First-principles data

When GeO8RuY2 in C2, no. 5 is calculated with r2SCAN and HSE06, the highest polar longitudinal optical phonon frequency is 824 1/cm.
When monoclinic SiAs in C2/m is calculated with HSE06 + SOC, the intrinsic carrier concentration ni at T = 900 K is 1.1e+16 cm⁻³.
We ran r2SCAN+U+rVV10 on Br2Ti in P-3m1, no. 164 (T = 300 K) and found that its frequency below which phonons contribute 50% of κL is 55 1/cm and its frequency below which phonons contribute 90% of κL is 92 1/cm.
When LaMnN4Sr in P21/m, no. 11 is calculated with DFT (r2SCAN), the ε∞ is 5.93, the lattice contribution to the static dielectric constant is 12.3, the refractive index n is 2.43, the birefringence Δn is 0.265, the reflectance in the transparent region below the gap is 0.174 and the electronic part of the polarisability (αel) is 16.3 Å³ per formula unit.
When conduction-band electrons in O2SnZn in C2/m, no. 12 is calculated with r2SCAN + SOC, the S at carrier concentration 1e+18 cm⁻³ and T = 600 K is -571 μV/K, the S at carrier concentration 1e+19 cm⁻³ and T = 600 K is -374 μV/K, the S at carrier concentration 1e+20 cm⁻³ and T = 600 K is -187 μV/K and the S at carrier concentration 1e+21 cm⁻³ and T = 600 K is -50 μV/K.
When O2Sn in Pbcn, no. 60 (T = 300 K) is calculated with DFT (r2SCAN), the frequency below which phonons contribute 50% of κL is 73 1/cm and the frequency below which phonons contribute 90% of κL is 177 1/cm.
We ran HSE06 + SOC on conduction-band electrons in Ga2In6O8Pd in Fm-3m, no. 225 and found that its S at carrier concentration 1e+18 cm⁻³ and T = 900 K is -440 μV/K, its S at carrier concentration 1e+19 cm⁻³ and T = 900 K is -249 μV/K and its S at carrier concentration 1e+20 cm⁻³ and T = 900 K is -107 μV/K.
We ran r2SCAN+rVV10 on Ba3OSn in Imma, no. 74 (T = 300 K) and found that its median phonon MFP for thermal transport is 2.2 nm, its thermal-conductivity-weighted median phonon group velocity is 1.6 km s⁻¹ and its median lifetime of the phonons responsible for heat conduction is 1.7 ps.
When Ga4Mn in Im-3m, no. 229 (T = 300 K) is calculated with DFT (r2SCAN), the median phonon MFP for thermal transport is 24 nm, the thermal-conductivity-weighted median phonon group velocity is 2.5 km s⁻¹ and the median lifetime of the phonons responsible for heat conduction is 11 ps.
We ran DFT (r2SCAN) on As2LaO8Y in I-4, no. 82 (T = 600 K) and found that its median phonon MFP for thermal transport is 12 nm, its thermal-conductivity-weighted median phonon group velocity is 3.1 km s⁻¹ and its median lifetime of the phonons responsible for heat conduction is 3.2 ps.
When conduction-band electrons in Cu2Te4W in I-42m, no. 121 is calculated with HSE06 + SOC, the S at carrier concentration 1e+18 cm⁻³ and T = 600 K is -689 μV/K, the S at carrier concentration 1e+19 cm⁻³ and T = 600 K is -493 μV/K, the S at carrier concentration 1e+20 cm⁻³ and T = 600 K is -309 μV/K and the S at carrier concentration 1e+21 cm⁻³ and T = 600 K is -170 μV/K.
We ran HSE06 + SOC on conduction-band electrons in Al2SSi in I-42d, no. 122 and found that its S at carrier concentration 1e+18 cm⁻³ and T = 900 K is -592 μV/K, its S at carrier concentration 1e+19 cm⁻³ and T = 900 K is -396 μV/K, its S at carrier concentration 1e+20 cm⁻³ and T = 900 K is -212 μV/K and its S at carrier concentration 1e+21 cm⁻³ and T = 900 K is -80 μV/K.